First-principles data

According to PBEsol, Au self-diffusion along the Σ5 (001) twist grain boundary in fcc Au (remark: the same calculation in r2SCAN missed its lab check; may depend on the cell's width) has a formation energy of the Au self-interstitial atom (SIA) of 0.70 eV.